Calculated properties

## Mg₃Y₂La (P4/mmm, tetragonal)
HSE results
computed energy band gap: 0.00 eV